- adsorbed HCO on Al-terminated Al3Ti(110): RPBE//rev-vdW-DF2 (remark: the same calculation in rev-vdW-DF2 missed its lab check) formation energy E_f with respect to gaseous CH4, H2O and H2 2.07 eV
- MoO(OH)Cl2 bound to the (001) face of β-Mo2N terminated by both molybdenum and nitrogen: RPBE//rev-vdW-DF2 (remark: the same calculation in rev-vdW-DF2 missed its lab check) E_form using solid Mo and HCl, H2O and H2 gases as references -4.05 eV
- Al(CH3CH(CH2)CH3) adsorbed at the Al/Ni-terminated (110) face of NiAl: RPBE//rev-vdW-DF2 (remark: the same calculation in rev-vdW-DF2 missed its lab check) energy of formation from Al(s), CH4(g) and H2(g) 2.50 eV
- O vacancy near the amorphous Al2O3/amorphous InGaZn4O7 interface, 5.0 Å into the amorphous InGaZn4O7 from interface 2, at a site bonded to 1 Ga + 3 In + 1 Zn, Fermi level at the VBM of amorphous InGaZn4O7, against O2 molecules: r2SCAN (remark: one site in one model; not checked against measurements) defect formation energy in charge state +1 2.00 eV, defect formation energy in charge state 0 3.39 eV
- adsorbed CH on Si-terminated Mo5Si3(110): RPBE//rev-vdW-DF2 (remark: the same calculation in rev-vdW-DF2 missed its lab check) formation energy relative to CH4(g) and H2(g) 1.32 eV
- SiCl2I adsorbed on Si-terminated MnP-type RhSi(011) (axes b < a < c): optB88-vdW//rev-vdW-DF2 (remark: the same calculation in rev-vdW-DF2 missed its lab check) reaction energy of formation from gaseous HCl, SiH4, HI and H2 -3.86 eV
- Ir(CH3C(O)CHC(CH2)O)(acac)2 adsorbed on Al/Ir-terminated IrAl(110), acac: acetylacetonate: optB88-vdW//rev-vdW-DF2 (remark: the same calculation in rev-vdW-DF2 missed its lab check) E_form using solid Ir and CH4, H2O and H2 gases as references 14.39 eV
- Mo(CH2CHCH2)(CO)2 on Mo(111): r2SCAN+rVV10//rev-vdW-DF2 (remark: the same calculation in rev-vdW-DF2 missed its lab check) E_form using solid Mo and CH4, H2O and H2 gases as references 3.40 eV